A neutral Ga vacancy defect in monoclinic GaTe (C2/m) (site 4i at 0.26 0 0.7, Ga-rich) was studied in r2SCAN+rVV10, where its formation energy equals 1.9 eV.
A neutral Au vacancy defect in L21 YAu2In (Au-rich) was studied in r2SCAN, where its formation energy equals 0.8 eV.
Within r2SCAN+rVV10, a neutral Cu vacancy in Cu2HgSnTe4 (I-42m) (Cu-rich) is found to have a formation energy of 0.3 eV.
Within r2SCAN, a neutral S vacancy in Bi2O(SO4)2 (P-1) (site 2i at 0.34 0.08 0.58, S-rich) is found to have a formation energy of 7.9 eV.
A neutral In vacancy defect in LaNiIn (P-62m) (In-rich) was studied in r2SCAN, where its formation energy equals 1.9 eV.
Within r2SCAN, a neutral W vacancy defect in ordered W0.25Mo0.75 (R-3m) (W-rich) is found to have a formation energy of 3.3 eV.
Within r2SCAN, a neutral Eu vacancy defect in double perovskite Eu2HoTaO6 (Eu-rich) is found to have a formation energy of 2.1 eV.
A neutral P vacancy in LiCaP3O9 (P-1) (site 2i at 0.28 0.84 0.45, P-rich) was studied in r2SCAN, where its formation energy equals 10.5 eV.
A neutral Ge vacancy defect in LaAlGe (I4_1md) (Ge-rich) was studied in r2SCAN (remark: ends as Al on Ge's site beside a vacancy of Al), where its formation energy equals 1.8 eV.
Within r2SCAN, a neutral Nb vacancy in NbAu2 (P6/mmm) (Nb-rich) is found to have a formation energy of 1.9 eV.
Within r2SCAN, a neutral Cu vacancy defect in NaCuTe (P4/nmm) (Cu-rich) is found to have a formation energy of -0.5 eV.
Within r2SCAN, a neutral In vacancy defect in Ti2Co2In (Cmmm) (In-rich) is found to have a formation energy of 2.2 eV.
Within r2SCAN+U, a neutral Fe vacancy in Bi2Fe4O9 (Pbam) (site 4e at 0 0 0.26, Fe-rich) is found to have a formation energy of 7.2 eV.
A neutral N vacancy defect in Sr6GaN5 (P6_3/mcm) (site 6g at 0.72 0 0.25, N-rich) was studied in r2SCAN, where its formation energy equals 1.3 eV.
Within r2SCAN, a neutral Sb vacancy defect in PbSb2O6-type SrSb2O6 (Sb-rich) is found to have a formation energy of 11.6 eV.
A neutral Al vacancy defect in BaAl4O7 (Pmn2_1) (site 4b at 0.25 0.18 0.47, Al-rich) was studied in r2SCAN, where its formation energy equals 11.7 eV.
A neutral B vacancy defect in Mg2Ir5GeB2 (P4/mbm) (B-rich) was studied in r2SCAN, where its formation energy equals 1.4 eV.
Within r2SCAN, a neutral O vacancy defect in orthorhombic Y2TiO5 (Pnma) (site 4c at 0.27 0.25 0.38, O-rich) is found to have a formation energy of 5.9 eV.
A neutral Mn vacancy in Mn11Ge8 (Pnma) (site 4c at 0.37 0.25 0.49, Mn-rich) was studied in r2SCAN, where its formation energy equals 0.9 eV.
Within r2SCAN+rVV10, a neutral S vacancy defect in ordered W0.5Mo0.5S2 (P-6m2) (site 2g at 0 0 0.38, S-rich) is found to have a formation energy of 3.1 eV.
Within r2SCAN, a neutral Si vacancy defect in Ni7PtSi8 (P-1) (site 2i at 0.21 0.62 0.14, Si-rich) is found to have a formation energy of 1.3 eV.
Within r2SCAN, a neutral In vacancy defect in Ba6Au3In (P2_1/m) (In-rich) is found to have a formation energy of 1.0 eV.
Within r2SCAN, a neutral O vacancy defect in ilmenite-type CuVO3 (R-3) (O-rich) is found to have a formation energy of 3.9 eV.
Within r2SCAN+rVV10, a neutral Cl vacancy defect in Tl10Hg3Cl16 (I4/m) (site 4e at 0 0 0.1, Cl-rich) is found to have a formation energy of 2.5 eV.
Within r2SCAN, a neutral N vacancy defect in α-Cu(NO3)2 (site 2a at 0 0.78 0.47, N-rich) is found to have a formation energy of 2.2 eV.
A neutral Ag vacancy defect in GdMgAg (P-62m) (site 2d at 1/3 2/3 0.5, Ag-rich) was studied in r2SCAN, where its formation energy equals 1.2 eV.
Within r2SCAN, a neutral V vacancy in VPt3 (Pm-3m) (V-rich) is found to have a formation energy of 2.1 eV.
A neutral S vacancy defect in La3NiAlS7 (P6_3) (site 6c at 0.09 0.22 0.56, S-rich) was studied in r2SCAN, where its formation energy equals 2.9 eV.
A neutral O vacancy defect in Al10Ge2O19 (Cmc2_1) (site 4a at 0 0.1 0.76, O-rich) was studied in r2SCAN, where its formation energy equals 3.5 eV.
A neutral Sn vacancy defect in Pb3SnTe4 (P4/mmm) (Sn-rich) was studied in r2SCAN+rVV10, where its formation energy equals 0.6 eV.
Within r2SCAN+U, a neutral Sb vacancy defect in Ba3FeSbO7 (I4mm) (Sb-rich) is found to have a formation energy of 7.4 eV.
Within r2SCAN, a neutral Ni vacancy in La3Ni (Pnma) (Ni-rich) is found to have a formation energy of 0.9 eV.